Calculated properties

When CuAsO₃ (R3̄) is calculated with DFT (r2SCAN), the average partial charge on copper by Bader partitioning is 0.84 e, the average partial charge on arsenic by Bader partitioning is 2.72 e and the average partial charge on oxygen by Bader partitioning is -1.18 e.
We ran DFT (r2SCAN) on CsAsBrF₃ (P1̄) and found that its average partial charge on cesium by Bader partitioning is 0.92 e, its average partial charge on arsenic by Bader partitioning is 1.95 e, its average partial charge on bromine by Bader partitioning is -0.69 e and its average partial charge on fluorine by Bader partitioning is -0.72 e.
We ran r2SCAN+rVV10 on Sn₃As₄ (P4̄3m) and found that its average partial charge on tin by Bader partitioning is 0.71 e and its average partial charge on arsenic by Bader partitioning is -0.53 e.
We ran DFT (r2SCAN) on CrCoNi₃ (P2₁/m) and found that its average partial charge on chromium by Bader partitioning is 0.68 e, its average partial charge on cobalt by Bader partitioning is 0.06 e and its average partial charge on nickel by Bader partitioning is -0.25 e.
We ran r2SCAN+rVV10 on Cs₃ErSc₂Te₆ (C2/m) and found that its average partial charge on cesium by Bader partitioning is 0.75 e, its average partial charge on erbium by Bader partitioning is 1.80 e, its average partial charge on scandium by Bader partitioning is 1.73 e and its average partial charge on tellurium by Bader partitioning is -1.25 e.
We ran DFT (r2SCAN) on ScOF (P2₁/c) and found that its average partial charge on scandium by Bader partitioning is 2.14 e, its average partial charge on oxygen by Bader partitioning is -1.32 e and its average partial charge on fluorine by Bader partitioning is -0.82 e.
When LaPd (Pnma) is calculated with DFT (r2SCAN), the average partial charge on lanthanum by Bader partitioning is 1.37 e and the average partial charge on palladium by Bader partitioning is -1.37 e.
When NaH₃ (C2/m) is calculated with r2SCAN+rVV10, the average partial charge on sodium by Bader partitioning is 0.84 e and the average partial charge on hydrogen by Bader partitioning is -0.28 e.
When HfTi₂Al (Cmcm) is calculated with DFT (r2SCAN), the average partial charge on hafnium by Bader partitioning is 0.11 e, the average partial charge on titanium by Bader partitioning is 0.52 e and the average partial charge on aluminum by Bader partitioning is -1.15 e.
When YCo6Ge6 (Immm) is calculated with DFT (r2SCAN), the average partial charge on yttrium by Bader partitioning is 1.65 e, the average partial charge on cobalt by Bader partitioning is -0.14 e and the average partial charge on germanium by Bader partitioning is -0.13 e.
When Sr2FeAlO6 (Fm-3m) is calculated with r2SCAN+U, the average partial charge on strontium by Bader partitioning is 1.62 e, the average partial charge on iron by Bader partitioning is 2.01 e, the average partial charge on aluminum by Bader partitioning is 2.59 e and the average partial charge on oxygen by Bader partitioning is -1.31 e.
We ran r2SCAN+U on FeSnSbO6 (P42nm) and found that its average partial charge on iron by Bader partitioning is 2.00 e, its average partial charge on tin by Bader partitioning is 2.62 e, its average partial charge on antimony by Bader partitioning is 3.10 e and its average partial charge on oxygen by Bader partitioning is -1.29 e.